{"compound": "diamond (C)", "system": "N on a lattice site complexed with As on a lattice site, charge state 0, Cs symmetry", "method": "r²SCAN", "remark": "further local modes may be missing", "average distance between the defect N atom and 2 neighboring C atoms [Å]": 1.374, "total spin moment m_spin [μB]": 0}